DFT results

[r²SCANh] AlCuSSe (#24): electronic permittivity = 5.96, lowest optical vibration at Γ = 67 cm⁻¹, highest vibration at Γ, with the longitudinal shift = 463 cm⁻¹
[r²SCANh] GaTiTaO6 (P42nm): electronic permittivity = 5.08, lowest optical vibration at Γ = -17 cm⁻¹, highest vibration at Γ, with the longitudinal shift = 865 cm⁻¹
[r²SCANh] O8SiZr3 (#121): electronic permittivity = 4.41, lowest optical vibration at Γ = 132 cm⁻¹, highest vibration at Γ, with the longitudinal shift = 941 cm⁻¹
[r²SCANh] Na7O6Sb (#146): electronic permittivity = 2.77, lowest optical vibration at Γ = 76 cm⁻¹, highest vibration at Γ, with the longitudinal shift = 628 cm⁻¹
[HSE06] Bi3GaO6 (Cmc21): electronic permittivity = 4.94, lowest optical vibration at Γ = -74 cm⁻¹, highest vibration at Γ, with the longitudinal shift = 711 cm⁻¹
[r²SCANh] LaAgO2 (R-3m): electronic permittivity = 4.23, lowest optical vibration at Γ = 85 cm⁻¹, highest vibration at Γ, with the longitudinal shift = 622 cm⁻¹
[r²SCANh] gallium antimonate (#65): electronic permittivity = 3.87, lowest optical vibration at Γ = 145 cm⁻¹, highest vibration at Γ, with the longitudinal shift = 819 cm⁻¹
[r²SCANh] Ba6Li2O39Ti16 (#12): electronic permittivity = 4.61, lowest optical vibration at Γ = 58 cm⁻¹, highest vibration at Γ, with the longitudinal shift = 927 cm⁻¹
[HSE06] La2O5Zr (#62): electronic permittivity = 3.76, lowest optical vibration at Γ = 61 cm⁻¹, highest vibration at Γ, with the longitudinal shift = 769 cm⁻¹
[r2SCAN] aluminum nitride: electronic permittivity = 4.20, lowest optical vibration at Γ = 250 cm⁻¹, highest vibration at Γ, with the longitudinal shift = 924 cm⁻¹; vs measured: electronic permittivity = 4.6
[HSEsol] ZrPtSn (F-43m): electronic permittivity = 14.48, lowest optical vibration at Γ = 174 cm⁻¹, highest vibration at Γ, with the longitudinal shift = 217 cm⁻¹
[HSEsol] MoO4Sn (#109): electronic permittivity = 6.91, lowest optical vibration at Γ = 130 cm⁻¹, highest vibration at Γ, with the longitudinal shift = 777 cm⁻¹
[HSE06] RbKSbF5 (Cmcm): electronic permittivity = 2.13, lowest optical vibration at Γ = 16 cm⁻¹, highest vibration at Γ, with the longitudinal shift = 554 cm⁻¹
[r²SCAN+U] Co2GaLi3O6 (#12): electronic permittivity = 4.61, lowest optical vibration at Γ = 194 cm⁻¹, highest vibration at Γ, with the longitudinal shift = 699 cm⁻¹, lowest polar vibration = 194 cm⁻¹, static birefringence = 0.695
[HSE06] silver aluminate (#194): electronic permittivity = 4.86, lowest optical vibration at Γ = 48 cm⁻¹, highest vibration at Γ, with the longitudinal shift = 831 cm⁻¹
[r2SCAN] chalcopyrite copper gallium telluride: electronic permittivity = 11.69, lowest optical vibration at Γ = 60 cm⁻¹, highest vibration at Γ, with the longitudinal shift = 215 cm⁻¹, mean frequency of the polar vibrations = 171 cm⁻¹; vs measured: electronic permittivity = 8 (298 K, from refractive index squared)
[PBEsol+U, on the structure from r²SCAN] Ag2GeMnSe4 (#82): electronic permittivity = 9.69
[r2SCAN] orthorhombic strontium stannate (#62): electronic permittivity = 3.98, lowest optical vibration = 97 cm⁻¹, highest vibration at Γ, with the longitudinal shift = 750 cm⁻¹
[r²SCANh] ordered Sr0.5Ca0.5O2 (#12): electronic permittivity = 3.05, lowest optical vibration at Γ = -84 cm⁻¹, highest vibration at Γ, with the longitudinal shift = 954 cm⁻¹
[PBE0] Sr2Hf3O8 (C2/m): electronic permittivity = 3.35, lowest optical vibration at Γ = 91 cm⁻¹, highest vibration at Γ, with the longitudinal shift = 668 cm⁻¹
[r2SCAN] Sc2TeO6 (P321): electronic permittivity = 4.06, lowest optical vibration at Γ = 116 cm⁻¹, highest vibration at Γ, with the longitudinal shift = 795 cm⁻¹, lowest polar vibration = 142 cm⁻¹, static birefringence = 0.051
[r²SCANh] Sc2TiO5 (Cmcm): electronic permittivity = 4.19, lowest optical vibration at Γ = 105 cm⁻¹, highest vibration at Γ, with the longitudinal shift = 877 cm⁻¹
[r²SCANh] ordered PbHf0.75Ti0.25O3 (#6): electronic permittivity = 5.28, lowest optical vibration at Γ = 31 cm⁻¹, highest vibration at Γ, with the longitudinal shift = 802 cm⁻¹
[r²SCANh] tristrontium tungstate (#14): electronic permittivity = 3.76, lowest optical vibration at Γ = 71 cm⁻¹, highest vibration at Γ, with the longitudinal shift = 815 cm⁻¹